Calculated properties

Task: estimate the hybrid DFT (HSE06) result for a tungsten dopant on a silicon site in zircon-type ZrSiO<sub>4</sub> (using elemental reference phases for the atomic chemical potentials) (remark: a hybrid suits this metal reservoir poorly; not checked against measurements).
Answer: E<sub>form</sub> at the VBM (q = -4) 29.37 eV